First-principles data

formula & symmetry & system & method & minimum Ga–As distance at maximum stress among atoms that are neighbors in the unstrained crystal [Å] & maximum Ga–As bond length at peak stress (bonds as defined in the unstrained crystal) [Å] & minimum Ga–Sb distance at maximum stress among atoms that are neighbors in the unstrained crystal [Å] & maximum Ga–Sb bond length at peak stress (bonds as defined in the unstrained crystal) [Å] \\
\hline
GaAs & F$\bar{4}$3m, #216 & ordered alloy with Sb substituting for 1 of 4 As atoms, neutral Ga$_{4}$As$_{3}$Sb supercell, space group P$\bar{4}$3m, uniaxial tension along [111], all other stress components relaxed & r2SCAN meta-GGA & 2.49 & 2.88 & 2.62 & 2.88 \\